DFT results

tetragonal Al1 Fe1 Ga2 in P4_2/m; DFT (r2SCAN); formation energy -0.15 eV/atom
Pt3SnSe6 in Pm, no spin; r²SCAN+rVV10; calculated energy band gap 0.00 eV
V2CuSn in I4/mcm; DFT (r2SCAN); magnetization M 0.00 μB/atom
orthorhombic Al1 Sb2 Zr2 in Imm2; r²SCAN+rVV10; mean atomic volume 21.9 Å³ per atom
orthorhombic La2 Mg1 Sn1 Te6 in Pmm2; r²SCAN+rVV10; mean atomic volume 32.3 Å³ per atom
hexagonal Au4 Cu2 La1 in P6_3/mcm; DFT (r2SCAN); formation energy -0.47 eV/atom
Ni3CuAl4 in P4/mmm, (111) surface, no spin; DFT (r2SCAN); γ_surf 1.75 J/m²
AgHf2Se4 in C2/c; r²SCAN+rVV10; formation energy -1.29 eV/atom